Computed values

At the r²SCAN level, a neutral Rh vacancy in RhPO4 in Imma (site 8g at 0.25 0.13 0.25, Rh-rich) shows a defect formation energy of 4.27 eV.
According to r²SCAN, a neutral vacancy on the Ru sublattice in rutile-type RuO2 (Ru-rich) has a defect formation energy of 3.70 eV.
According to r²SCAN, a neutral vacancy on the S sublattice in triclinic Mo3S4 in P-1, triclinic (site 2i at 0.06 0.77 0.98, S-rich) has a defect formation energy of 3.25 eV.
At the r²SCAN level, a neutral vacancy on the Y sublattice in α-YSF (Y-rich) shows a defect formation energy of 9.47 eV.